Simulation summary

Calculations on a regular Al-Sn bond near the interface of amorphous Al2O3 on SnO(001) (0.7 Å into the SnO from interface 1, total charge 0, reaction: Al-Sn + H2 → Al-H + H-Sn) with HSE06+D3(BJ) (remark: one path at one site in one model; the reactants have a lower arrangement; not checked against measurements) yield an energy of the initial state relative to the neutral site alone and H2 in the gas of -0.09 eV.
With RPBE, we obtain for a normal Si-O bond near the amorphous SiO2/amorphous InGaZnO4 interface (model 2) (0.8 Å into the amorphous SiO2 from interface 2, total charge 0, reaction: Si-O + H2 → Si-H + H-O) (remark: one path at one site in one model; not checked against measurements) an energy of the initial state relative to the neutral site alone and H2 in the gas of 0.63 eV and an energy of the final state relative to the neutral site alone and H2 in the gas of 1.57 eV.
With DFT-r2SCAN, we obtain for regular network Zn-O bond near the interface of a-In3GaZn2O8 with an a-HfO2 overlayer (0.4 Å into the amorphous HfO2 from interface 2, total charge 0, reaction: Zn-O + H2 → Zn-H + H-O) (remark: one path at one site in one model; the bonds that change differ from those named; not checked against measurements) an energy of the initial state relative to the neutral site alone and H2 in the gas of 0.85 eV, an energy of the transition state relative to the neutral site alone and H2 in the gas of 1.71 eV and an energy of the final state relative to the neutral site alone and H2 in the gas of 0.91 eV.
With DFT-HSE06, we obtain for a regular Al-O bond near the interface of Al2O3 on Ga-terminated GaAs(001) (1.2 Å into the amorphous Al2O3 from interface 1, the upper cation-terminated (001) face of GaAs against Al2O3, total charge 0, reaction: Al-O + H2 → Al-H + H-O) (remark: one path at one site in one model; not checked against measurements) an energy of the initial state relative to the neutral site alone and H2 in the gas of 0.66 eV, an energy of the transition state relative to the neutral site alone and H2 in the gas of 1.34 eV and an energy of the final state relative to the neutral site alone and H2 in the gas of 1.11 eV.
With HISS, we obtain for a regular Si-O bond near the interface of SiO2 on Si0.75Ge0.25(001) strained to Si (0.6 Å into the Si0.75Ge0.25 from interface 1, total charge 0, reaction: Si-O + H2 → Si-H + H-O) (remark: one path at one site in one model; the reactants have a lower arrangement; not checked against measurements) an energy of the initial state relative to the neutral site alone and H2 in the gas of 0.28 eV.
Calculations on missing O atom near the interface of amorphous Al2O3 with amorphous In3GaZn2O8 (1.7 Å into the amorphous In3GaZn2O8 from interface 2, total charge 0, reaction: the O vacancy + H2 → 2 H on its cations) with DFT-HSE06 (remark: one path at one site in one model; an end point may not be fully relaxed; not checked against measurements) yield an energy of the initial state relative to the neutral site alone and H2 in the gas of 0.61 eV, an energy of the transition state relative to the neutral site alone and H2 in the gas of 1.70 eV and an energy of the final state relative to the neutral site alone and H2 in the gas of 0.57 eV.
With r²SCAN+rVV10, we obtain for a regular Si-O bond near the interface of HfO2/SiO2 on Si0.75Ge0.25(001) strained to Si (0.5 Å into the amorphous SiO2 from interface 1, the upper (001) face of Si0.75Ge0.25 against SiO2, total charge 0, reaction: Si-O + H2 → Si-H + H-O) (remark: one path at one site in one model; may include a change elsewhere in the stack; the reactants have a lower arrangement; not checked against measurements) an energy of the initial state relative to the neutral site alone and H2 in the gas of 0.00 eV.
With DFT-HSE06, we obtain for regular network Zn-O bond near the interface of a-InGa3Zn2O8 with an a-Al2O3 overlayer (1.6 Å into the amorphous InGa3Zn2O8 from interface 1, total charge 0, reaction: Zn-O + H2 → Zn-H + H-O) (remark: one path at one site in one model; not checked against measurements) an energy of the initial state relative to the neutral site alone and H2 in the gas of 0.93 eV, an energy of the transition state relative to the neutral site alone and H2 in the gas of 1.40 eV and an energy of the final state relative to the neutral site alone and H2 in the gas of 1.10 eV.